Computed values

1. hexagonal La2O3, oxygen-yttrium pair (O(i)–Y(La)), charge -1, spin 1/2, about Cs symmetry, nucleus: La with 8 O at 2.37 to 3.21 Å, 2.39 Å from the atom with the most spin, mean of 2 alike: DD-PBE0 on HSE06 geometries (remark: this charge is never the stable one; the isotropic part lacks core polarization) A_iso(¹³⁹La) -17.0 MHz, b(¹³⁹La) (A∥ = a_iso + 2b) -1.16 MHz
2. HfO4Si (I41/amd, no. 141), vacancy-lanthanum pair (VO–LaHf), charge 0, spin 1/2, about Cs symmetry, nucleus: La with 7 O at 2.30 to 2.46 Å, part of the defect, 3.57 Å from the atom with the most spin: DD-PBE0 on HSE06 geometries (remark: this charge is never the stable one; the isotropic part lacks core polarization) A_iso(¹³⁹La) 116 MHz, b(¹³⁹La) (A∥ = a_iso + 2b) 28.8 MHz
3. monoclinic HfO2 (P21/c), La on Hf's site next to interstitial Li, charge +1, spin 1/2, about C1 symmetry, nucleus: La with 7 O at 2.23 to 2.47 Å, part of the defect, 4.44 Å from the atom with the most spin: HSE (remark: the isotropic part lacks core polarization) A_iso(¹³⁹La) 63.8 MHz, b(¹³⁹La) (A∥ = a_iso + 2b) 20.5 MHz
4. corundum (Al2O3), copper-lanthanum pair (Cu(i)–La(Al)), charge +3, spin 1, about C1 symmetry, nucleus: La with 9 O at 2.12 to 2.89 Å, part of the defect, 4.09 Å from the atom with the most spin: r²SCAN on HSE06 geometries (remark: hardly checked against measurements for such a metal; the isotropic part lacks core polarization) A_iso(¹³⁹La) 7.24 MHz, b(¹³⁹La) (A∥ = a_iso + 2b) 4.17 MHz